First-principles data

We ran LAK on Al2B4N3As3 (space group Amm2) (cell parameters taken from Al2B4N3P3) and found that its direction-averaged hole mass mh (harmonic mean) is 0.538 m0.

When Cd3S2Se (space group P3m1) is calculated with DFT-PBE, the atomic volume is 27.2 A^3/atom.